We ran r²SCAN+rVV10 on a free-standing (100) film of 6 cation layers cut from antipolar orthorhombic (Pbca) HfO2 (indexed on a 10.0 × 5.2 × 5.0 Å cell, at -3% biaxial strain, bare) (remark: not checked against measurements) and found that its in-plane stress along the cell's 4.89 Å edge (of the equally strained bulk crystal, positive if tensile) is -13.35 GPa, its in-plane stress perpendicular to the cell's 4.89 Å edge (of the equally strained bulk crystal, positive if tensile) is -15.02 GPa and its in-plane shear stress magnitude along the cell's 4.89 Å edge (of the equally strained bulk crystal) is 0.01 GPa.